Calculated properties

compound, system, method, average distance between the defect Si atom and 3 neighboring O atoms [Å]
θ-aluminium oxide, "defect pair of a Si dopant on an Al site and an O vacancy (Si(Al)–V(O)), charge +1, at a 3-fold site of O, C1 symmetry", PBEsol at r2SCAN's lattice, 1.709